{"formula": "RuIr", "sg": "Cm, no. 8", "case": "point defect Pt_Ru (site 5 of 5), on 1 of 15 sublattice sites", "xc": "MACE-MPA-0 (machine-learned potential)", "substitutional energy [eV]": 0.28}
{"formula": "GaAlS₃", "case": "point defect V_S⁰ (next to 3 Al and 1 Ga) in a sheet, 20-atom simulation cell, with respect to the elemental phases", "xc": "PBEsol", "energy of formation [eV]": 2.61}
{"formula": "calcium tungstate(010) slab", "sg": "P2/c, no. 13", "case": "film thickness 5.8 Å", "xc": "PBEsol", "surface energy σ [J/m2]": 0.30}
{"formula": "lacunar spinel V₄GaSe₈(001) slab", "sg": "F4̄3m, no. 216", "case": "film thickness 5.0 Å", "xc": "PBEsol+DMFT", "largest lasting magnetic moment of any d shell in the paramagnetic regime [μB]": 1.042, "largest instantaneous d-shell magnetic moment [μB]": 2.030, "mass enhancement m*/m": 2.519}
{"formula": "Ga4As3Sb", "sg": "Cm", "xc": "HSE12s+SOC", "calculated highest occupied to lowest unoccupied eigenvalue gap [eV]": 0.168}
{"formula": "Ta₃NbMo₄", "sg": "P4/mmm, no. 123", "case": "point defect Zr_Ta (site 3 of 3), on 1 of 12 sublattice sites", "xc": "HSE06", "DOS within ~0.4 eV of EF [states/eV per atom]": 0.661}
{"formula": "Ta₄VMoC₄", "sg": "P1̄, no. 2", "case": "point defect W_Ta (site 2 of 2), on 1 of 12 sublattice sites", "xc": "r2SCAN", "remark": "doubtful: the cells may differ in a second way, such as a distortion that only some of them made, so their differences needn't come from the stated change", "DOS within ~0.4 eV of EF [states/eV per atom]": 0.520}
{"formula": "ZrTiSe₄", "sg": "P2/m, no. 10", "case": "point defect Zn_Ti, on 1 of 4 sublattice sites", "xc": "r²SCAN+rVV10", "cell length a [Å]": 6.024, "b-axis lattice constant [Å]": 3.704, "lattice parameter c [Å]": 6.349, "mean distance between the dopant and its 6 nearest neighbours [Å]": 2.665, "ΔV_atom/V_atom [%]": -0.931}